rhombohedral Ba₃SbO₆ in #148, neutral native oxygen interstitial, 30-atom cell, chemical potentials of the pure elements by WC (remark: doubtful: it includes the strain energy of another functional's geometry) -> defect formation energy -0.01 eV
tetragonal Y₅CuGa₄ in #123, (110) surface plane, 9.8 Å thin film by DFT-r2SCAN -> electron work function 3.43 eV
tetragonal V₄MoPt₅ in #123, (110) surface plane, 7.6 Å thin film by DFT-HSE06 (remark: doubtful: it includes the strain energy of another functional's geometry) -> surface energy γ 2.88 J/m2
V3PtN in C2/m, (110) surface, 10.6 Å film by DFT-HSE06 -> calculated bandgap energy 0.00 eV
monoclinic Nb₁₀C₇ in #12, (110) surface plane, 9.7 Å thin film by DFT-PBEsol -> mean NN distance 2.087 Å, z_max − z_min of the slab's atomic positions 8.990 Å, minimum interatomic distance 1.988 Å
trigonal Ti₄TaW₁₃ in #156, near pair by EAM (force field) (remark: doubtful: the cells may differ in a second way, such as a distortion that only some of them made, so their differences needn't come from the stated change) -> pair interaction energy E_int (negative values indicate attraction) -0.131 eV
tetragonal WRhNi₆ in #139, (100) surface plane, 3.6 Å thin film by PBEsol+DMFT -> largest local d moment surviving at long times in the paramagnet 0.477 μB, largest instantaneous d-shell moment m_inst 1.261 μB, effective mass enhancement 2.213
CuPtF6 in R-3, (10-10) surface, 7.2 Å film by DFT-r2SCAN -> total magnetic moment per atom 0.23 Bohr magnetons per atom
tetragonal ordered LaZn₂Ga₀.₅Al₁.₅ in #115, neutral gallium-on-zinc antisite (site 3 of 3), 30-atom cell, chemical potentials of the pure elements by DFT-r2SCAN -> defect formation energy -0.22 eV
tetragonal MgMnCu₂S₄ in #121 by DFT-PBEsol -> lattice parameter a 5.317 Å, c lattice constant 10.42 Å
monoclinic LaSbO₄ in #15 by DFT-PBEsol -> median photon energy hν for optical transitions 8.295 eV
monoclinic ordered Sr₀.₅Ca₀.₅O₂ in #12, (010) surface plane, 9.5 Å thin film by DFT-r2SCAN -> conduction band minimum below the vacuum level 1.16 eV
hexagonal Sc₃Rh₂In₃ in #189 by optB88-vdW -> DOS near E_F (about ±0.4 eV) 0.639 states/eV per atom
orthorhombic UOs₂Si₂ in #69, arsenic incorporated on the silicon sublattice, 1 of 16 replaced by rVV10 (remark: doubtful: it includes the strain energy of another functional's geometry) -> substitution energy E_sub 0.96 eV
CaCo2SiP in I4mm, neutral Co-on-Si antisite, 25-atom cell, from the pure elements by DFT-HSE06 (remark: doubtful: it includes the strain energy of another functional's geometry) -> defect formation energy 3.43 eV
tetragonal Y₃Pd₂ in #127, neutral palladium-on-yttrium antisite (4-fold site), 30-atom supercell by HSE12s -> DOS near E_F (about ±0.4 eV) 0.772 states/eV per atom